{"formula": "Rb4Zr6CCl18", "sg": "C2/m, No. 12", "xc": "r²SCAN+rVV10 shifted to the HSE06 gap", "theoretical energy difference ΔE (absorption onset minus band gap) [eV]": 0.02, "optical absorption edge at 10 μm⁻¹ (direct transitions only) [eV]": 1.94, "direct absorption coefficient at 589 nm [per μm]": 0.91, "limiting efficiency of a 0.5-micrometre-thick solar cell based on the direct absorption spectrum [%]": 10.4}
{"formula": "CsTlThTe3", "sg": "P21/m, No. 11", "xc": "r²SCAN+rVV10", "zz component of the Th electric-field-gradient tensor in its principal axis system [×10²¹ V/m²]": -8.23, "ηQ(Th)": 0.75, "absolute value of eQV_zz/h at the thorium nucleus [MHz]": 619, "highest Th NQR frequency [MHz]": 171}